Calculations on ZnRh<sub>5</sub>Sc<sub>2</sub>B<sub>2</sub> (P4/mbm) with r2SCAN+rVV10 yield a density of 8.86 g/cc, a decomposition energy (negative if stable) of -97 meV atom⁻¹, a cohesive energy of 6.07 eV atom⁻¹ and an electronic density of states at the Fermi level N(E<sub>F</sub>) of 0.44 per eV per atom.
Calculations on CuAsO<sub>4</sub> (C2/c) with r2SCAN+rVV10 yield a density of 4.31 g/cc, a decomposition energy (negative if stable) of 87 meV atom⁻¹ and a cohesive energy of 4.05 eV atom⁻¹.